Ta16S33 [R3m] | r²SCAN+rVV10 | ΔHf -1.15 eV per atom
Sr2CaF6(0001) surface [P-3m1] | r²SCAN+rVV10 | γ_surf 0.51 J/m^2
SrBeF4 [P21/c] | DFT (r2SCAN) | shear modulus μ 31 GPa | modulus of elasticity in tension 81 GPa
Ca3MgSnTe5 [R3m] | DFT (r2SCAN) | cell volume per atom 31.3 Å3/atom
Ca2Bi2O7 [Fd-3m], (111) surface | DFT (r2SCAN) | γ_surf 0.92 J/m^2
TaNi2Pt(1 1 1) surface [I4/mmm], no spin | DFT (r2SCAN) | γ_surf 2.50 J/m^2
ScTi5N4 [P-1], (1-11) surface | DFT (r2SCAN) | γ_surf 2.40 J/m^2
Co2SiP [C2/m], (11-1) surface, no spin | DFT (r2SCAN) | E_vac − EF 4.85 eV